According to DFT-r2SCAN, La₂MgNi₁₆ intermetallic (No. 160) has a field gradient Vzz (Mg) of 1.13 ×10²¹ V/m², a field gradient's asymmetry (Mg) of 0.00, a quadrupole coupling size (Mg) of 5.45 MHz and a highest NQR line (Mg) of 1.63 MHz.

According to DFT-r2SCAN, ZrNiSb (zirconium nickel antimonide) (No. 187) has an electrons per atom (filled shells, Zr 4d) of 3.2, a band centre from the Fermi level (filled shells, Zr 4d) of -2.29 eV, an electrons per atom (filled shells, Ni 3d) of 9.0, a band centre from the Fermi level (filled shells, Ni 3d) of -2.00 eV, an electrons per atom (filled shells, Sb 5s) of 1.5 and a band centre from the Fermi level (filled shells, Sb 5s) of -10.67 eV.

At the DFT-r2SCAN level, L12 MnZn3 (Pm-3m) shows a bulk modulus of 96 GPa.

According to DFT-r2SCAN, Ba₂In₄GaAl₃ intermetallic (No. 115) has a quadrupole coupling size (Ga) of 26.1 MHz and a highest NQR line (Ga) of 13.1 MHz.

At the DFT-r2SCAN level, La₄RuAg₂ intermetallic (No. 12) shows a bulk modulus of 35 GPa.

At the r²SCAN+rVV10 level, Ta₂MoTe₂S₄ (No. 156) shows a mean Bader charge (Ta) of 1.88 e, a mean Bader charge (Mo) of 0.61 e, a mean Bader charge (Te) of -0.26 e and a mean Bader charge (S) of -0.96 e.

At the r²SCAN+rVV10 shifted to the HSE06 gap level, C₁₇H₁₄N₂O (No. 2) shows a refractive index at long wavelengths of 1.82, an electronic permittivity of 3.32, a refractive index at 589 nm of 1.89, a birefringence at long wavelengths of 0.434, a birefringence at 589 nm of 0.503 and a Abbe number of 17.

At the DFT-r2SCAN level, SrZrTiIr₂ intermetallic (No. 119) shows an interband ε2 (0.5 eV) of 45, an interband ε2 (0.75 eV) of 26, an interband ε2 (1 eV) of 18, an interband ε2 (1.25 eV) of 16, an interband ε2 (1.5 eV) of 14 and an interband ε2 (2 eV) of 16.